| crystal | case | functional | remark | energy relative to the polar Pca21 phase [meV per formula unit] |
|---|---|---|---|---|
| monoclinic (P21/c) ZrO2 with Mg on 6.25% of the cation sites and Mo on 6.25% of the cation sites | stress-free, one quasi-random Zr28Mg2Mo2O64 cell | DFT-LDA | not checked against measurements | -32.2 |
| lanthanum and tungsten co-doped Hf<sub>0.5</sub>Zr<sub>0.5</sub>O<sub>2</sub>, antipolar orthorhombic phase (Pbca), at 6.25% and 3.12% of cation sites, respectively | σ = 0, single SQS configuration, Zr<sub>15</sub>Hf<sub>14</sub>La<sub>2</sub>WO<sub>64</sub> | HSE06 on r²SCAN+rVV10 geometries | not checked against measurements | -8.2 |
| non-polar orthorhombic HfO<sub>2</sub> (space group Pbcn) co-doped with 3.12 cat.% Ca and 6.25 cat.% Ta | σ = 0, single SQS configuration, Hf<sub>29</sub>Ta<sub>2</sub>CaO<sub>64</sub> | DFT-LDA | not checked against measurements | 119.3 |
| m-ZrO<sub>2</sub> (space group P21/c) with substitutional Al at 6.25% and Si at 3.12% of cation sites plus charge-compensating vacancies at 1.56% of O sites | σ = 0, single SQS configuration, Zr<sub>29</sub>Al<sub>2</sub>SiO<sub>63</sub> | r²SCAN | not checked against measurements; the polar phase is strongly distorted; the monoclinic phase is strongly distorted | -37.3 |
| ZrO<sub>2</sub> with the monoclinic P21/c structure, Ho acceptors on 18.8% of the cation sublattice, O-site vacancies (4.69%) providing charge compensation | σ = 0, single SQS configuration, Zr<sub>26</sub>Ho<sub>6</sub>O<sub>61</sub> | HSE06 on r²SCAN+rVV10 geometries | not checked against measurements; the polar phase is strongly distorted; a more distorted form of the stress-free polar phase is lower | -36.7 |
| P21/c HfO<sub>2</sub> with S substituting for 3.12% of the anions | fully relaxed Hf<sub>32</sub>O<sub>62</sub>S<sub>2</sub> supercell | HSE06 on r²SCAN+rVV10 geometries | not checked against measurements | -70.6 |
| monoclinic (P21/c) HfO2 with Eu on 18.8% of the cation sites and compensating vacancies on 4.69% of the O sites | stress-free, one quasi-random Hf26Eu6O61 cell | r²SCAN | not checked against measurements; the polar phase is strongly distorted; a more distorted form of the stress-free polar phase is lower | -42.7 |
| Si-doped m-Hf<sub>0.5</sub>Zr<sub>0.5</sub>O<sub>2</sub> (space group P21/c), 6.25 cat.% Si, with uncompensated O vacancies at 1.56% of O sites | σ = 0, single SQS configuration, Hf<sub>15</sub>Zr<sub>15</sub>Si<sub>2</sub>O<sub>63</sub> | r²SCAN+rVV10 | not checked against measurements | -35.5 |
| antipolar orthorhombic (Pbca) Hf0.5Zr0.5O2 with Al on 3.12% of the cation sites, Gd on 3.12% of the cation sites and compensating vacancies on 1.56% of the O sites | stress-free, one quasi-random Hf15Zr15AlGdO63 cell | DFT-LDA | not checked against measurements | -18.3 |
| ZrO<sub>2</sub> in the tetragonal P42/nmc structure with Tb replacing 18.8% of the cations, charge-balanced by vacancies on 4.69% of the O sites | σ = 0, single SQS configuration, Zr<sub>26</sub>Tb<sub>6</sub>O<sub>61</sub> | HSE06 on r²SCAN+rVV10 geometries | the same calculation in r2SCAN+rVV10 missed its lab check; the polar phase is strongly distorted; a more distorted form of the stress-free polar phase is lower; nearer to cubic than to tetragonal | -65.2 |
| antipolar Pbca phase of HfO<sub>2</sub> with 6.25% of the cations replaced by Y, another 6.25% by Gd and 3.12% of the O atoms removed for charge compensation | σ = 0, single SQS configuration, Hf<sub>28</sub>Y<sub>2</sub>Gd<sub>2</sub>O<sub>62</sub> | GGA-PBEsol | not checked against measurements | -2.5 |
| germanium and tin co-doped tetragonal-phase ZrO<sub>2</sub> (P42/nmc), at 6.25% and 6.25% of cation sites, respectively | σ = 0, single SQS configuration, Zr<sub>28</sub>Ge<sub>2</sub>Sn<sub>2</sub>O<sub>64</sub> | HSE06 on r²SCAN+rVV10 geometries | the same calculation in r2SCAN+rVV10 missed its lab check | -16.2 |
| tetragonal (P42/nmc) HfO2 with Y on 6.25% of the cation sites and H on 3.12% of the anion sites | stress-free, one quasi-random Hf30Y2O62H2 cell | DFT-LDA | the same calculation in r2SCAN+rVV10 missed its lab check | 49.9 |
| tetragonal (P42/nmc) Hf0.75Zr0.25O2 with Ca on 3.12% of the cation sites and compensating vacancies on 1.56% of the O sites | stress-free, one quasi-random Hf23Zr8CaO63 cell | r²SCAN+rVV10 | this method missed its lab check | 45.1 |
| tetragonal (P42/nmc) HfO2 with Sc on 3.12% of the cation sites and P on 3.12% of the cation sites | stress-free, one quasi-random Hf30ScPO64 cell | r²SCAN+rVV10 | this method missed its lab check | -2.5 |
| barium and tungsten co-doped tetragonal-phase ZrO<sub>2</sub> (P42/nmc), at 3.12% and 3.12% of cation sites, respectively | σ = 0, single SQS configuration, Zr<sub>30</sub>BaWO<sub>64</sub> | DFT-LDA | the same calculation in r2SCAN+rVV10 missed its lab check | 1.1 |